DFT-PBEsol run on Cs2LiIrC6N6 (Fm-3m, #225), V_Cs×, 32-atom cell, from the pure elements finished: defect formation enthalpy ΔHf = 5.27 eV
DFT (r2SCAN) run on Si7C (P-43m, #215), Si_C×, 32-atom cell, Si-rich (remark: doubtful: it includes the strain energy of another functional's geometry) finished: defect formation enthalpy ΔHf = -0.33 eV
r2SCAN+D3(BJ) run on 4H-NbSe2 (P-6m2, #187), V_Se× (site 3 of 4), 36-atom cell, Se-rich finished: defect formation enthalpy ΔHf = 2.49 eV
DFT (r2SCAN) run on Mg3SSe2 (P-3m1), (10-10) surface, 6.6 Å film finished: average nearest-neighbor distance = 2.434 Å, extent of the slab's atomic coordinates along the surface normal = 5.571 Å, shortest interatomic distance d_min = 2.318 Å
DFT (r2SCAN) run on Al-Cu compound AlCu (R-3m, #166), (11-20) surface plane, 9.6 Å film (remark: doubtful: it includes the strain energy of another functional's geometry) finished: surface energy σ = 1.25 J/m2
PBE0 run on Zn2SiGeP4 (I-4, #82) (remark: doubtful: it includes the strain energy of another functional's geometry) finished: E_mix (ref. ZnGeP2 and ZnSiP2, both I-42d) = 0.097 meV/atom
r2SCAN+rVV10 run on MoSTe (P3m1, #156), 2D form, 1 layer (remark: doubtful) finished: conduction band minimum below the vacuum level = 4.83 eV
DFT (LDA) run on BaNbO3 (P63/mmc), Cs substituting for Ba (site 1 of 2), 1 in 6 finished: unit-cell edge length a = 5.822 Å, unit-cell parameter c = 14.13 Å, doped-site bond distance d_avg, averaged over the 12 nearest neighbours = 2.952 Å, atomic volume change ΔΩ/Ω0 = 1.409 %
r2SCAN+D3(BJ) run on ScHO2 (Cmc2_1, #36), 2D form, 1 layer finished: E_vac − E_VBM = 5.42 eV
DFT-PBE run on Bi-I(0001), 7.7 Å film finished: near-Fermi-level density of states (DOS, window half-width ≈ 0.2 eV) = 0.125 states/eV per atom
rev-vdW-DF2 run on copper lead oxide CuPbO2 (P4mm, #99), 2D form, 1 layer finished: near-Fermi-level density of states (DOS, window half-width ≈ 0.2 eV) = 0.239 states/eV per atom
DFT (r2SCAN) run on In2GaPSb2 (I-4m2, #119) finished: volume = 29.8 Å³/atom
DFT-PBEsol run on ordered Ta0.5Nb0.5C (P4/mmm, #123) finished: volume = 11.0 Å³/atom
optB86b-vdW run on Sn2Pt2S2SbSe5 (Cm, #8), far pair (remark: doubtful: it includes the strain energy of another functional's geometry) finished: pair binding energy (negative = bound) = 0.650 eV
DFT (r2SCAN) run on Ba2SrCaZr4O12 (I4/mmm, #139) finished: me* = 0.52 mₑ
PBE+U run on TiO2(B) (C2/m), (001) surface, 12.5 Å film finished: computed band gap = 2.98 eV [expt.: TiO2 (TiO2 (B), C2/m): band gap = 3.0 eV (n-type)]
DFT-PBEsol run on Nb-Ti compound NbTi (Cmmm, #65), (100) surface plane, 4.8 Å film finished: average nearest-neighbor distance = 2.706 Å, extent of the slab's atomic coordinates along the surface normal = 2.986 Å, shortest interatomic distance d_min = 2.692 Å
rev-vdW-DF2 run on SnGeSe2 (P21/m), sheet, 2 layers finished: average nearest-neighbor distance = 2.644 Å, vertical height h between the lowest and highest atoms = 19.81 Å, avg. interlayer spacing = 11.36 Å
PBEsol+D3 run on CdSe2O5(001) (C2/c, #15), 10.4 Å film finished: conduction band minimum below the vacuum level = 3.50 eV
TPSS run on ordered Si0.5Sn0.5 (R3m, #160) finished: near-Fermi-level density of states (DOS, window half-width ≈ 0.4 eV) = 0.123 states/eV per atom
DFT (LDA) run on GeSi2N4(010) (P2_1/m, #11), 4.4 Å film finished: surface energy σ = 2.96 J/m2
DFT (r2SCAN) run on ordered Ga0.4Al0.6As (Imm2, #44) finished: computed band gap = 1.78 eV
DFT-PBE run on AuInNI (C2, #5) finished: volume = 25.1 Å³/atom
AM05 run on zirconium silicide Zr2Si (I4/mcm, #140), (101) surface plane, 10.3 Å film finished: work function φ = 2.86 eV
PBEsol+D3 run on zinc-blende GaN(110), 9.5 Å film (remark: doubtful: it includes the strain energy of another functional's geometry) finished: surface energy σ = 2.28 J/m2
MACE-MPA-0 (machine-learned potential) run on β-Co(001), 12.1 Å film finished: surface energy σ = 2.61 J/m2 [expt.: Co (Fm-3m): mean surface energy = 1.95 J/m² (solid-vapour, near melting point)]
DFT-PBE run on Ge5Si(11-20) (P3m1, #156), 4.0 Å film, hydrogen-capped finished: excess energy per unit surface area vs. the bulk and free H2 molecules = 0.283 J/m2
AM05 run on beta-Ge3N4 (P63/m), neutral Ge interstitial, 42-atom cell, N-rich (remark: doubtful: it includes the strain energy of another functional's geometry) finished: defect formation enthalpy ΔHf = 4.80 eV
PET-OMat-S (machine-learned potential) run on MnVCS (P3m1, #156) finished: G_VRH = 84.71 GPa, E_VRH = 218.9 GPa, C11 = 313.8 GPa, C12 = 84.79 GPa, C13 = 110.1 GPa, C33 = 349.3 GPa
DFT-PBE run on Li-Ag compound LiAg (P3m1, #156), V_Li× (site 1 of 2), 36-atom cell finished: near-Fermi-level density of states (DOS, window half-width ≈ 0.4 eV) = 0.322 states/eV per atom
PET-OMat-S (machine-learned potential) run on InGaAsSb(11-20) (R3m, #160), 4.3 Å film finished: surface energy σ = 0.27 J/m2
DFT (r2SCAN) run on magnesium tin oxide Mg2Sn3O8 (P6_3mc, #186), V_O× (next to 3 Sn), 26-atom cell, from the pure elements finished: defect formation enthalpy ΔHf = 4.37 eV